DFT results

Task: estimate the PBEsol on HSE06 geometries result for Cr on the Ga site in wurtzite GaN in P63mc, #186 (charge -1, spin 2, about C3v symmetry, nucleus: Cr with 4 N at 2.02 to 2.10 Å, part of the defect and with the most spin) (remark: not checked against measurements).
Answer: eQV_zz/h at the ⁵³Cr nucleus -39.2 MHz

Q: What does PBEsol on HSE06 geometries give for Au on Si's site next to interstitial Cr in diamond cubic Si in Fd-3m (charge 0, spin 3/2, about C3v symmetry, nucleus: Cr with 9 Si at 2.51 to 2.75 Å and 1 Au at 2.61 Å, part of the defect and with the most spin) (remark: not checked against measurements; may be spin-contaminated; sensitive to the k-mesh)?
A: The eQV_zz/h at the ⁵³Cr nucleus is 7.62 MHz.